Calculated properties

Formula  System  Functional  Voronoi atomic spin population ρ [electrons]  s-orbital spin population in the atom's PAW sphere [electrons]  PAW-sphere p spin population of the atom [electrons]  d-orbital spin population in the atom's PAW sphere [electrons]
Si-I  substitutional zinc impurity (Zn<sub>Si</sub>), charge -1, spin 1/2, about Cs symmetry, nucleus: Si with 4 Si at 2.36 Å, 5.94 Å from the atom with the most spin, mean of 2 alike  HSE06  0.030  0.002  0.012  0.001